First-principles data

TiZrN₂ in R3̄m by rSCAN (remark: doubtful: it includes the strain energy of another functional's geometry) → total energy with respect to the P6̄m2 structure -93.40 meV/atom
AlScN₂ in Pna2₁ by r2SCAN → total energy with respect to the P6̄m2 structure -115.7 meV/atom